Task: estimate the DFT-r2SCAN result for the neutral N vacancy in Y6Al2N (#225) (36-atom cell, μ_i = μ_i(pure element)).
Answer: E_form 4.34 eV

Q: What does DFT-PBEsol give for S substituting for P (site 1 of 5) in Al3B5P5As3 (P3m1) (1 in 15)?
A: The mean density of states in a window of roughly ±0.4 eV centred on E_F is 0.123 states/eV per atom.

Q: What does DFT-PBEsol give for a Ge-for-Si substitution in Zr2Si2TeSe (#99) (sublattice concentration 1/8)?
A: The mean density of states in a window of roughly ±0.4 eV centred on E_F is 0.167 states/eV per atom.

Q: What does r²SCAN+rVV10+SOC give for In3Se4 (R-3m)?
A: The mean density of states in a window of roughly ±0.4 eV centred on E_F is 0.173 states/eV per atom.

Q: What does DFT-r2SCAN give for a neutral Se vacancy (next to 2 Mo and 1 Ti) in TiMo2NbSe8 (Pmm2) (24-atom cell, from the pure elements) (remark: doubtful: it includes the strain energy of another functional's geometry)?
A: The E_form is 2.12 eV.

Q: What does DFT-r2SCAN give for the (010) surface of W2Ga2Al7 (C2/m) (4.1 Å film)?
A: The vacuum work function is 3.99 eV.

Q: What does r²SCAN+SOC give for Pb substituting for Ti in B11 TiAg (P4/nmm) (1 in 16)?
A: The mean density of states in a window of roughly ±0.4 eV centred on E_F is 0.540 states/eV per atom.

Task: estimate the DFT-r2SCAN result for Ga2AlAsSe3 (Cm).
Answer: direction-averaged hole mass m_h (harmonic mean) 0.748 m0

Task: estimate the DFT-r2SCAN result for the Hf2AlN (11-20) surface (#166) (4.7 Å thick layer).
Answer: average nearest-neighbour interatomic distance 2.304 angstrom, film thickness measured between the outermost atomic centers 3.103 angstrom and separation of the closest pair of atoms 2.082 angstrom

Q: What does HSEsol give for the CuInGa3 (010) surface (#11) (3.9 Å thick layer)?
A: The calculated energy band gap is 0.00 eV.

Task: estimate the rVV10 result for GaAlSeS (P3m1).
Answer: calculated energy band gap 1.23 eV

Task: estimate the BEEF-vdW result for the (001) surface of Hf2CuSi4 (Cmcm) (9.1 Å film).
Answer: vacuum work function 4.61 eV